Computed values

## C1 Cu1 Ru1 Y2 (P4/mmm, #123)
r2SCAN meta-GGA results
CIE L*: 74
a*: -1
b* (CIELAB color): 1
chroma in the CIE L*a*b* colour space: 2

## Ca2NiZn (R3m)
r²SCAN+rVV10 results
CIE L*: 83
a*: -3
b* (CIELAB color): 4
chroma in the CIE L*a*b* colour space: 5

## Al6 Mo1 Ti1 (P4/mmm, #123)
r2SCAN meta-GGA results
CIE L*: 76
a*: 0.00
b* (CIELAB color): -5
chroma in the CIE L*a*b* colour space: 5

## HfTiPd4Al2 (P-6m2)
r2SCAN meta-GGA results
CIE L*: 76
a*: 4
b* (CIELAB color): 5
chroma in the CIE L*a*b* colour space: 6

## Ca3 Sb2 Y1 (Immm, #71)
r²SCAN+rVV10 results
CIE L*: 65
a*: 0.00
b* (CIELAB color): -6
chroma in the CIE L*a*b* colour space: 6

## Cr2B (dichromium boride) (Pnma, #62)
r2SCAN meta-GGA results
CIE L*: 78
a*: 0.00
b* (CIELAB color): 0.00
chroma in the CIE L*a*b* colour space: 1

## Ag1 Ir1 La2 Zn1 (P2_1/m, #11)
r2SCAN meta-GGA results
CIE L*: 76
a*: 2
b* (CIELAB color): 4
chroma in the CIE L*a*b* colour space: 4

## Ag3 In2 La1 (Cmmm, #65)
r2SCAN meta-GGA results
CIE L*: 80
a*: 3
b* (CIELAB color): 6
chroma in the CIE L*a*b* colour space: 7